{"compound": "Al1 N1", "system": "(11-20) slab, 7.8 Å thick film", "method": "HSE03", "electron affinity [eV]": 2.66, "lab value": "Al1 N1 (P63mc): electron affinity 1.9 eV"}
{"compound": "Bi2 In1 Sb1 Te6", "system": "isolated sheet", "method": "PBEsol+D3(BJ)", "remark": "doubtful", "electron affinity [eV]": 4.64}
{"compound": "H6 Li1 Na1 Si1", "space_group": "F-43m", "system": "(1 1 0) slab, 10.0 Å thick film", "method": "PBE", "electron affinity [eV]": 3.00}
{"compound": "Cr1 Ge1 Te3", "system": "aluminum dopant on a chromium site (AlCr) in a sheet, 25% Al doping", "method": "HSEsol", "electron affinity [eV]": 4.23}